{"formula": "RuPt2PdSi4", "sg": "No. 6", "xc": "r2SCAN meta-GGA", "density of states within about 0.2 eV of the Fermi level [states/eV per atom]": 0.242}
{"formula": "Be2Cd3Se2Te3", "sg": "No. 160", "xc": "GGA-PBEsol", "formation energy [eV/atom]": -0.3}
{"formula": "TaHf2S2Se4", "sg": "No. 156", "xc": "rev-vdW-DF2", "volume [Å³/atom]": 23}
{"formula": "Lu2Si2O7", "sg": "Fd-3m", "xc": "MACE-MPA-0 (machine-learned potential)", "remark": "without LO-TO splitting", "highest zone-center phonon frequency [cm-1]": 794}